First-principles data

crystal  case  theory  remark  result
amorphous gallium zinc oxide with an atomic Ga:Zn ratio of 1:5  O atom (bonded to 2 Ga and 1 Zn; 2.74 Å from the defect) at interstitial H (charge +1; as a hydroxyl; nearest metals Zn at 2.4 Å, Zn at 2.5 Å, Zn at 2.5 Å, Zn at 2.6 Å and Zn at 2.6 Å)  r2SCAN  not checked against measurements; a learned potential made the glass; without the cell's charged background, about 0.2 eV higher per unit of positive charge; with the core hole its sign may differ  O 1s XPS binding energy shift (initial-state approximation) referenced to the mean of all O sites in the defect-free film 0.31 eV; initial-state chemical shift of the O 1s XPS binding energy from the same atom's defect-free value 0.12 eV
inward diffusion of F at the Al-terminated γ-TiAl(110) surface  indices of the four-atom cell, 1.5 F atoms/nm², from its most stable site up to 2.15 Å deep to that 2.15 to 5 Å deep  rev-vdW-DF2  not checked against measurements  overall electronic energy barrier (w/o ZPVE) 0.63 eV; zero-point energy (ZPE) contribution to the activation barrier -0.01 eV; frequency factor at 300 °C 5.7e+12 s⁻¹
Ge-doped GaAs (F-43m, 8.1×10²⁰ cm⁻³, 3.7% of As sites substituted)  periodic array of neutral dopants, at the undoped r2SCAN lattice, no spin-orbit coupling  TASK on r²SCAN geometries  the same calculation in HSE06 missed its lab check  computed host band gap change from the same number of free holes alone (jellium countercharge, no dopant atoms) 0.009 eV; optical band gap widening (undoped host, same hole concentration, jellium background) 0.473 eV; hole effective mass from the plasma frequency (undoped host in jellium, same p) 0.406 m0; unscreened plasmon energy of the undoped host at matched hole density in a homogeneous neutralizing background 1.66 eV
periodic (101) heterostructure of rutile-structured TiO₂ and GeO₂  1 and 1 cation planes in turn, stress-free, space group P21/c, the ideal rutile cell's axes  PBEsol  not checked against measurements  unit-cell edge length a 4.488 Å; b lattice parameter 4.493 Å; unit cell parameter c 2.943 Å; volume per f.u. 29.67 Å³; maximum lattice angle deviation from 90° 0.3 °